compound & symmetry & functional & result \\
\hline
Ba5SbP2 & I4/mcm & r2SCAN+rVV10 & P 3p orbital occupancy per atom 5.0; normalized first moment of the occupied P 3p projected density of states about E$_F$ -2.16 eV \\
BaSm$_2$Te$_4$ & Pnma, orthorhombic & r2SCAN+rVV10 & Ba 5p orbital occupancy per atom 6.0; Ba 5p-band center vs. VBM (occupied states) -13.31 eV; Sm 5d orbital occupancy per atom 1.9; Te 5s orbital occupancy per atom 1.7; Te 5s-band center vs. VBM (occupied states) -10.30 eV; Te 5p orbital occupancy per atom 4.8 \\
C11H14N2O2 & C2/c & r2SCAN+rVV10 & C 2p orbital occupancy per atom 2.7; C 2p-band center vs. VBM (occupied states) -4.74 eV; H 1s orbital occupancy per atom 0.7; H 1s-band center vs. VBM (occupied states) -4.83 eV; O 2p orbital occupancy per atom 4.6; O 2p-band center vs. VBM (occupied states) -3.37 eV \\
Zr$_2$NiPtCu$_2$In$_2$ & P$\bar{4}$m2, tetragonal & r2SCAN & Zr 4d orbital occupancy per atom 3.2; normalized first moment of the occupied Zr 4d projected density of states about E$_F$ -2.49 eV; Ni 3d orbital occupancy per atom 8.9; normalized first moment of the occupied Ni 3d projected density of states about E$_F$ -1.77 eV; Pt 5d orbital occupancy per atom 8.9; normalized first moment of the occupied Pt 5d projected density of states about E$_F$ -3.72 eV \\